{"compound": "NaLi3(NH2)4", "space_group": "I-4, no. 82", "system": "positive charge carriers (holes)", "method": "HSE06 with spin–orbit coupling", "Seebeck coefficient at 900 K (doping 1e+18 per cm³) [μV/K]": 881, "Seebeck coefficient at 900 K (doping 1e+19 per cm³) [μV/K]": 682, "Seebeck coefficient at 900 K (doping 1e+20 per cm³) [μV/K]": 484, "Seebeck coefficient at 900 K (doping 1e+21 per cm³) [μV/K]": 284}
{"compound": "Ge2SiO6", "space_group": "C2/c, no. 15", "system": "n-type conduction", "method": "r2SCAN with spin–orbit coupling", "Seebeck coefficient at 900 K (doping 1e+18 per cm³) [μV/K]": -548, "Seebeck coefficient at 900 K (doping 1e+19 per cm³) [μV/K]": -351, "Seebeck coefficient at 900 K (doping 1e+20 per cm³) [μV/K]": -167}
{"compound": "Sr2(CN2)Cl2", "space_group": "C2/m, no. 12", "system": "n-type conduction", "method": "HSE06 with spin–orbit coupling", "Seebeck coefficient at 900 K (doping 1e+18 per cm³) [μV/K]": -552, "Seebeck coefficient at 900 K (doping 1e+19 per cm³) [μV/K]": -355, "Seebeck coefficient at 900 K (doping 1e+20 per cm³) [μV/K]": -176, "Seebeck coefficient at 900 K (doping 1e+21 per cm³) [μV/K]": -90}
{"compound": "calcium zinc oxide (Ca3ZnO4)", "space_group": "Cmmm, no. 65", "system": "n-type conduction", "method": "HSE06 with spin–orbit coupling", "Seebeck coefficient at 900 K (doping 1e+18 per cm³) [μV/K]": -506, "Seebeck coefficient at 900 K (doping 1e+19 per cm³) [μV/K]": -310, "Seebeck coefficient at 900 K (doping 1e+20 per cm³) [μV/K]": -134}